compound; space group; case; theory; remark; result
Sn2Ni3Sb2; C2/m, no. 12; (001) surface, 5.1 Å thick layer; vdW-DF-cx; doubtful: it includes the strain energy of another functional's geometry; surface energy per unit area 1.05 J m⁻²
ZnCdNF; P3m1, no. 156; (11-20) surface, 6.8 Å thick layer; DFT (PBEsol); -; VBM depth below vacuum 4.94 eV
Al2GaB2N5; R3m, no. 160; nitrogen-site carbon (site 3 of 5), 20% C-doped; DFT (PBE); doubtful; calculated width of the largest electronic gap close to EF 0.872 eV
Al6ZnSiN8; Pm, no. 6; -; PBE+D3(BJ); -; "calculated width of the largest electronic gap close to EF 3.396 eV; calculated electronic gap between occupied and empty levels 3.396 eV"
SnSiGe2; R3m; (11-20) surface, 4.1 Å film, hydrogen-capped; optB88-vdW; doubtful: it includes the strain energy of another functional's geometry; E_surf with the bulk solid and H2 molecules as reference states 0.340 J m⁻²
Y3LaP4; I4/mmm, no. 139; neutral yttrium-site vacancy (site 2 of 2), 32-atom host supercell, chemical potentials taken from the elemental phases; WC; doubtful: it includes the strain energy of another functional's geometry; ΔEf 7.35 eV
Ta2Be; I4/mcm, no. 140; (101) surface, 3.8 Å thick layer; DFT (PBEsol); -; "mean NN distance 2.417 Å; film thickness (nucleus to nucleus) 2.131 Å; shortest interatomic distance 2.271 Å"
AlCo2Si2; P-3m1, no. 164; -; DFT (PBEsol); -; DOS near EF (about ±0.2 eV) 0.289 states/eV per atom
CrVTe3; R-3, no. 148; -; DFT (PBEsol); doubtful: it includes the strain energy of another functional's geometry; alloy formation enthalpy from the R-3 parent compounds V2Te3 and Cr2Te3 20.43 meV atom⁻¹
W3Ge2Si4; Fmm2, no. 42; (100) surface, 4.6 Å thick layer; optB86b-vdW; -; DOS near EF (about ±0.2 eV) 0.648 states/eV per atom
SnSSe; Cm, no. 8; -; PET-MAD-S 1.6+D3(BJ) (machine-learned potential); -; volume 24.5 Å3/atom
Mo2Ti; P2_1/m, no. 11; -; EAM (force field); without LO-TO splitting; highest-frequency Γ mode without LO–TO splitting 312 cm-1
NbTaO5; Pm, no. 6; tantalum-site ruthenium, +2.4% biaxial strain in the (001) plane (indexed on the ordered cell), 1 in 4; r2SCAN meta-GGA; doubtful; total spin moment per cell 3 μB
cotunnite (PbCl2); -; lead-site tin, sublattice concentration 1/8; DFT (PBEsol); -; substitution energy E_sub 0.44 eV
GaSrLi3Te4; P-43m, no. 215; neutral gallium-on-tellurium antisite, 36-atom host supercell, chemical potentials taken from the elemental phases; PET-OMat-S (machine-learned potential); -; ΔEf 1.96 eV
GaLiCl4; C2/m, no. 12; sheet, N = 2 layers; DFT-LDA; -; VBM depth below vacuum 7.94 eV